CoFeO(BO3) warwickite / DFT-HSE06 / calculated band gap 2.18 eV
SrCd5Cl12 (space group C2/m) / DFT-HSE06 / calculated band gap 5.00 eV
CsRb2Pa3S8 (space group Cm) / DFT-HSE06 / calculated band gap 0.83 eV
AgC3O2N4H3 (space group P-1) / DFT-HSE06 / calculated band gap 4.69 eV
CsTi3O(PO4)(P2O7)2 (space group Cm) / DFT-HSE06 / calculated band gap 4.64 eV
BaCuAs (space group P213) / DFT-HSE06 / calculated band gap 1.39 eV
SrRuAsF (space group P4/nmm) / DFT-HSE06 / calculated band gap 0.00 eV
MgCd3(SeO3)4 (space group P-1) / DFT-HSE06 / calculated band gap 5.33 eV
Li2YScTe4 (space group P2/m) / DFT-HSE06 / calculated band gap 1.39 eV
In2SnGeBr6 (space group P4mm) / DFT-HSE06 / calculated band gap 1.00 eV
W7MoSe16 (space group P-6m2) / GW (G0W0@r2SCAN) / calculated band gap 1.40 eV
Ti3Co2Pd2As4 (space group Pm) / DFT-HSE06 / calculated band gap 0.00 eV